monoclinic NbTe$_{2}$ (C2/m) | r²SCAN+D3(BJ) | electronic density of states near the Fermi level (within about 0.4 eV): 0.390 states/eV per atom
monoclinic FeCoB$_{2}$ (P2$_{1}$/m), P21/m atomic arrangement with 60% mixed pairs | HSE06 | net magnetization: 0.73 μB/atom